AgInZrS4 (Imma), electron carriers by HSE06+SOC → Seebeck coefficient at 900 K (doping 1e+18 per cm³) -552 μV/K, Seebeck coefficient at 900 K (doping 1e+19 per cm³) -357 μV/K, Seebeck coefficient at 900 K (doping 1e+20 per cm³) -186 μV/K, Seebeck coefficient at 900 K (doping 1e+21 per cm³) -104 μV/K
ZnSn2F6 (P21/c), p-type carriers by r2SCAN+SOC → highest power factor over relaxation time (300 K) 17 ×10¹⁰ W/(m K² s), highest power factor over relaxation time (600 K) 24 ×10¹⁰ W/(m K² s), highest power factor over relaxation time (900 K) 25 ×10¹⁰ W/(m K² s)